DFT results

hybrid DFT (HSE06) gives NiTiW3O12 (space group R-3) a calculated band gap E_g of 4.1 eV.

DFT (r2SCAN) gives orthorhombic barium metavanadate (BaV2O6) (space group No. 21) a mass per unit volume of 3.92 g cm⁻³, a formation energy ΔE_cp relative to the most competing phases of -12 meV atom⁻¹ and a cohesion energy of 6.00 eV/atom.

DFT (r2SCAN) gives the (10-11) surface of PbScS2 (space group R-3m) a surface energy per unit area of 0.4 J m-2.

DFT (PBEsol) predicts that trigonal Hf3GaPb2B3 (space group No. 150) has a cell volume per atom of 16 Å³/atom.

DFT (r2SCAN) gives rhombohedral Bi6O8S (space group No. 148) a bulk elastic modulus of 18 GPa.

DFT (r2SCAN) predicts that rhombohedral Ba4GeO6 (space group No. 167) has a ΔE_f of -2.6 eV/atom.

r2SCAN, harmonic predicts that LuAl23B48 (space group R-3m) (element: Lu) has a r2SCAN rms vibrational amplitude of Lu per Cartesian direction at 298 K of 0.053 angstrom.

DFT (PBEsol) predicts that the (211) surface of cubic Sc3Ni6Si2 (space group No. 229) (spin polarization neglected) has a surface energy per unit area of 2.3 J m-2.

r2SCAN+rVV10 gives trigonal BaY2Hf4Se12 (space group No. 162) a total magnetic moment per atom of 0.0 μ_B/atom.

r2SCAN+rVV10 gives orthorhombic strontium thioindate (SrIn2S4) (space group No. 66) a bulk elastic modulus of 39 GPa.

hybrid DFT (HSE06) gives tetragonal lithium indium ditelluride (LiInTe2) (space group No. 115) a calculated band gap E_g of 1.7 eV. Experimentally, LiInTe2 (chalcopyrite, I-42d) has a band gap of 1.46 eV.

hybrid DFT (HSE06) predicts that cubic Al32SbN31 (space group No. 215) has a calculated band gap E_g of 2.2 eV.

DFT (r2SCAN) predicts that the (100) surface of orthorhombic ZnBeO2 (space group No. 33) has an IP of 6.4 eV.

DFT (r2SCAN) gives orthorhombic RuOsSi4 (space group No. 64) (gap: HSE06, wavelength: 589, thickness: 500) a calculated E_P at the smallest direct gap of 0.00 eV.

r2SCAN+U predicts that tetragonal Ba4CaLaFe6O16 (space group No. 123) has a mass per unit volume of 5.98 g cm⁻³ and a formation energy ΔE_cp relative to the most competing phases of 6 meV atom⁻¹.

DFT (r2SCAN) gives monoclinic MnNb11As2Te14 (space group No. 6) a cell volume per atom of 26 Å³/atom.